PdNiCuSn (I-4m2)
functional: vdW-DF3-opt2
DOS near E$_{F}$ (about ±0.4 eV): 0.449 states/eV per atom

ScZrRuIr (F-43m), Hf replacing Sc (HfSc), 1/8 substitution
functional: DFT-r2SCAN
DOS near E$_{F}$ (about ±0.4 eV): 0.405 states/eV per atom

HfZrCuSi4 (Cmcm), (001) surface, 7.3 Å film
functional: DFT-PBEsol
DOS near E$_{F}$ (about ±0.2 eV): 0.448 states/eV per atom

TaIr (Pmma), Hf substituting for Ta (site 1 of 2), 1 in 12
functional: r2SCAN+rVV10
DOS near E$_{F}$ (about ±0.4 eV): 0.735 states/eV per atom

Hf2Nb16C15 (P1), close pair
functional: DFT-PBEsol
DOS near E$_{F}$ (about ±0.4 eV): 0.307 states/eV per atom

SnGe4C (I-4m2), Ga substituting for Ge (next to 2 Ge and 2 Sn), 1 in 20
functional: WC
DOS near E$_{F}$ (about ±0.4 eV): 0.174 states/eV per atom

Ba$_{2}$MoO$_{4}$ (I4/mmm), neutral B in an interstitial position (B$_{\mathrm{i}}$), 35-atom host supercell
functional: vdW-DF2
DOS near E$_{F}$ (about ±0.4 eV): 0.376 states/eV per atom

Pd$_{4}$Te (P-42$_{1}$c), (001) slab, 5.7 Å thick
functional: r2SCAN+SOC
DOS near E$_{F}$ (about ±0.2 eV): 0.750 states/eV per atom

Ti$_{3}$V$_{2}$Mo (Cmmm)
functional: PET-OMat-S (machine-learned potential)
remark: not the ground state
formation enthalpy: 0.05 eV/atom

Ca$_{2}$Au$_{3}$Bi (P6/mmm), Na replacing Ca (NaCa) (next to 12 Au and 2 Ca), 1/12 substitution
functional: DFT-r2SCAN
remark: doubtful
DOS near E$_{F}$ (about ±0.4 eV): 0.342 states/eV per atom

BaLaGe$_{2}$ (Cmcm)
functional: MS-B86bl
DOS near E$_{F}$ (about ±0.4 eV): 0.662 states/eV per atom

CaY$_{2}$Se$_{4}$ (Imma), P replacing Se (PSe) (4-fold site), 1/32 substitution
functional: DFT-HSE06
remark: doubtful: it includes the strain energy of another functional's geometry
substitution energy: 2.86 eV

TaPd (P4/mmm)
functional: SevenNet-0 (machine-learned potential)
C$_{11}$: 181.9 GPa
C$_{12}$: 190.0 GPa
C$_{13}$: 201.2 GPa
C$_{33}$: 309.6 GPa
C$_{44}$: 69.56 GPa

Hf$_{4}$VGa$_{3}$ (I4/mcm)
functional: DFT-r2SCAN
cell length a: 10.50 angstrom
length of lattice vector c: 5.225 angstrom
calculated density: 11.24 g/cm³
mean distance to the closest neighbouring atom: 2.708 angstrom
shortest interatomic distance: 2.612 angstrom

Cu3Sn2Bi (P63/mmc), (10-10) surface, 3.6 Å film
functional: DFT-r2SCAN
surface energy σ: 0.52 J/m^2

MgPt2Ni (P4/mmm), neutral Mg vacancy, 32-atom cell
functional: HISS
remark: doubtful
M$_{tot}$ per cell: 13.1 μB

MoPd$_{3}$ (R-3m), (11-20) slab, 4.1 Å thick
functional: DFT-r2SCAN
mean distance to the closest neighbouring atom: 2.589 angstrom
slab thickness between the outermost nuclei: 2.690 angstrom
shortest interatomic distance: 2.294 angstrom

ordered SnMoS$_{3.5}$Te$_{0.5}$ (Cm)
functional: DFT-r2SCAN
cell length a: 12.86 angstrom
unit-cell parameter b: 7.000 angstrom
length of lattice vector c: 7.548 angstrom

RuPdGaAl (F-43m), Sn substituting for Ga, 1 in 8
functional: DFT-HSE06
DOS near E$_{F}$ (about ±0.4 eV): 0.319 states/eV per atom

RuRh7 (Fm-3m), neutral Ru vacancy, 32-atom cell
functional: DFT-PBEsol
DOS near E$_{F}$ (about ±0.4 eV): 1.223 states/eV per atom

Hf$_{2}$GaN (P6$_{3}$/mmc)
functional: PET-MAD-S 1.6 (machine-learned potential)
remark: without LO-TO splitting
highest Γ-point phonon frequency: 528 cm^-1

RbMoTeO$_{6}$ (P312), (11-20) slab, 10.7 Å thick
functional: DFT-HSE06
theoretical energy gap: 3.80 eV

Y$_{2}$PdPtGa$_{4}$Al$_{8}$ (I4/mmm)
functional: MACE-MPA-0 (machine-learned potential)
Voigt–Reuss–Hill shear modulus: 42.66 GPa
Young's modulus E in the Hill approximation: 111.1 GPa
highest Gamma-point phonon wavenumber of the calculated cell: 329.0 cm^-1
E$_{mix}$ (ref. YPdGa$_{2}$Al$_{4}$ and YPtGa$_{2}$Al$_{4}$, both P4/mmm): 1.236 meV per atom
ν$_{H}$: 0.302
longitudinal sound velocity v$_{l}$ (polycrystalline): 5.244 km s⁻¹

strontium metavanadate (C2/m), (010) slab, 7.3 Å thick
functional: DFT-HSE06
theoretical energy gap: 4.13 eV